Computed values

DFT (r2SCAN) predicts that LaPdAs (lanthanum palladium arsenide) [P63/mmc, hexagonal] has an average Bader volume per La atom of 21.4 Å³, an average Bader volume per Pd atom of 21.7 Å³ and an average Bader volume per As atom of 24.2 Å³.
r²SCAN+rVV10 predicts that CaYCuTeSe2 [Cmcm] has a selenium electric field gradient (Vzz) of 8.69 ×10²¹ V/m² and an EFG asymmetry (Se) of 0.24.